Computed values

HSE06 gives AuInS2 (space group P63/mmc) a calculated band-gap energy of 1.82 eV.
r2SCAN gives the (11-20) surface of BaAuSi (space group P-6m2) a work function φ of 3.02 eV.
Boltzmann equation in r2SCAN gives Li3Ca2SbO6 (space group #70) (temperature: 300, grain: 20) a mean fractional phonon linewidth at T = 300 K from r²SCAN Boltzmann transport calculations of 11.90 %.
Boltzmann transport at a constant relaxation time (r2SCAN's bands fitted to HSE06's, with spin-orbit coupling) predicts that PbSnTe2 (space group #166) (temperature: 600, bands: hse06, doping: 19) has a thermoelectric power from the band structure alone for 10¹⁹ electrons/cm³ at 600 K of -161 μV/K, a conductivity effective mass m*c for 10¹⁹ cm⁻³ n-type doping at 600 K of 0.09 m_0, an n-type complexity factor Nv*K* at 600 K and n = 10¹⁹ cm⁻³ of 3.7, a maximum n-type power factor at 600 K (τ = 10 fs) of 25.0 μW/(cm K²), an n-type PF_max (best axis, 600 K, τ = 10 fs) of 25.4 μW/(cm K²) and an n-type PF_best/PF_worst at 600 K and the optimal doping for the best axis of 1.0.